DFT results

formula, symmetry, system, method, γ_surf [J/m^2]
MoMnC, P2₁/c, (011)-oriented surface, r²SCAN, 2.65
Lu₂Ta₃ReRu₈OsSn₅, P1, (001)-oriented surface, r²SCAN, 2.29
Ag₃CuTeS, P2₁, (010)-oriented surface, r2SCAN+rVV10, 0.45
TaNb₇Mn₁₆Sn₈, Pmm2, (100)-oriented surface, r²SCAN, 1.41